Crystal & Space group & Functional & Result \\
\hline
orthorhombic Pt$_{2}$K$_{3}$O$_{4}$ & Cmcm & r²SCAN & magnetic moment at the O site 0.11 Bohr magnetons \\
Rb2UCl4F2 & C2/m & r2SCAN+U & magnetic moment at the U site 1.59 Bohr magnetons; magnetic moment at the F site -0.03 Bohr magnetons \\
tetragonal AuTaTi$_{2}$C & P4/mmm & r²SCAN & magnetic moment at the Ti site 0.23 Bohr magnetons; magnetic moment at the Ta site 0.10 Bohr magnetons; magnetic moment at the Au site 0.04 Bohr magnetons \\
tetragonal TiCu$_{2}$AgS$_{4}$ & I-42m & r²SCAN & magnetic moment at the Ag site 0.06 Bohr magnetons; magnetic moment at the Cu site 0.18 Bohr magnetons; magnetic moment at the S site 0.07 Bohr magnetons \\